Fe₂CeCs₂O₆ (R3̄m, rhombohedral)
functional: r2SCAN + SOC
magnetic anisotropy energy density: 0.26 MJ/m³
E$_{MCA}$: 0.18 meV per magnetic atom

ScMnCu$_4$Al$_2$ (P4/mmm)
functional: r2SCAN + SOC
magnetic anisotropy energy density: -0.092 MJ/m³
E$_{MCA}$: -0.064 meV per magnetic atom

Y$_2$Co$_5$Ni$_5$ (Pmmm)
functional: r2SCAN + SOC
magnetic anisotropy energy density: 1.54 MJ/m³
E$_{MCA}$: 0.17 meV per magnetic atom
μ₀H_K: 5.2 T
hardness parameter κ: 1.85
upper limit of the energy product: 113 kJ/m³

ZrFe4Al8 (I4/mmm)
functional: r2SCAN + SOC
magnetic anisotropy energy density: -0.18 MJ/m³
E$_{MCA}$: -0.052 meV per magnetic atom

Hf$_6$FeTe$_2$ (P-62m)
functional: r2SCAN + SOC
magnetic anisotropy energy density: 0.23 MJ/m³
E$_{MCA}$: 0.26 meV per magnetic atom

FeCo$_6$Zn (P-6m2)
functional: r2SCAN + SOC
magnetic anisotropy energy density: 2.41 MJ/m³
E$_{MCA}$: 0.19 meV per magnetic atom
μ₀H_K: 3.5 T
hardness parameter κ: 1.01
upper limit of the energy product: 594 kJ/m³

FeRh$_3$Al$_4$ (P4/mmm)
functional: r2SCAN + SOC
magnetic anisotropy energy density: -0.12 MJ/m³
E$_{MCA}$: -0.076 meV per magnetic atom

ScNbFe$_2$ (P4/mmm)
functional: r2SCAN + SOC
magnetic anisotropy energy density: 0.41 MJ/m³
E$_{MCA}$: 0.075 meV per magnetic atom

Ti$_5$Cr (Cmmm)
functional: r2SCAN + SOC
magnetic anisotropy energy density: 0.0073 MJ/m³
E$_{MCA}$: 0.0016 meV per magnetic atom

Ta$_6$Mn$_5$Co (Immm)
functional: r2SCAN + SOC
magnetic anisotropy energy density: 0.015 MJ/m³
E$_{MCA}$: 0.016 meV per magnetic atom

HfCoBC (P4/nmm)
functional: r2SCAN + SOC
magnetic anisotropy energy density: -0.075 MJ/m³
E$_{MCA}$: -0.019 meV per magnetic atom

Ni$_9$ZnSi$_2$ (P4/mmm)
functional: r2SCAN + SOC
magnetic anisotropy energy density: -0.019 MJ/m³
E$_{MCA}$: -0.0030 meV per magnetic atom

NaCoF$_6$ (R-3m)
functional: r2SCAN + SOC
magnetic anisotropy energy density: -2.10 MJ/m³
E$_{MCA}$: -1.3 meV per magnetic atom

Co$_7$P$_4$ (P-6m2)
functional: r2SCAN + SOC
magnetic anisotropy energy density: 0.042 MJ/m³
E$_{MCA}$: 0.0078 meV per magnetic atom

HfZrCo (Ima2)
functional: r2SCAN + SOC
magnetic anisotropy energy density: 0.090 MJ/m³
E$_{MCA}$: 0.031 meV per magnetic atom

AgMnS$_2$ (C2/m)
functional: r2SCAN + SOC
magnetic anisotropy energy density: 0.30 MJ/m³